When Sc3NiCu2 (space group No. 65) (at 6 GPa) is calculated with r2SCAN, the longest center-to-vertex distance in the Ni coordination polyhedron is 2.731 Å and the volume strain ε_V is -5.146 %.
We ran HSE06 on V4In3 (space group P6/mmm) (remark: not the ground state; doubtful) and found that its cell volume per atom is 17.4 A^3/atom.
When Pd2Tl3 (space group P-3m1) (-0.8% biaxial strain in the (10-10) plane) is calculated with r2SCAN, the DOS near E_F (about ±0.2 eV) is 0.283 states/eV per atom, the E_strain is 0.876 meV per atom and the average in-plane stress (tensile positive) is -0.827 GPa.
We ran PBEsol on ordered Ga0.5Al0.5O (space group No. 166) (+2.4% uniaxial strain along [1-100], other dimensions held) (remark: without LO-TO splitting) and found that its ω_max(Γ) is 683 cm-1.